Calculated properties

1. calcite-type FeBO3 (R-3c): r²SCAN+U site magnetic moment (max.) 4.05 Bohr magnetons, magnetisation μ0M 0.00 T, energy gain of the FM state over the most stable alternative spin configuration -111 meV per magnetic atom; vs measured: ordered moment = 4.7 μB (for Fe, 77 K), saturation magnetisation = 0.0115 T (300 K)
2. defect chalcopyrite ZnGa2Se4: a fit to the RPA's screening (on r²SCAN's bands) inverse screening length 1.21 Å⁻¹
3. orthorhombic YB6C2 (Cmmm): r²SCAN magnetic moment 0.0 μB per atom
4. orthorhombic LiBaNpN3 (Cmcm): r²SCAN E_f -1.2 eV atom⁻¹
5. orthorhombic AgF2: r²SCAN magnetic moment 0.0 μB per atom
6. trigonal BaMg2FeH6 (P-3m1): r²SCAN volume per atom 12 Å^3/atom
7. monoclinic NaHSe (P21/m): r²SCAN calculated VBM–CBM gap 3.2 eV
8. NiGeSi2 (R-3m): GGA-PBE E_f -0.2 eV atom⁻¹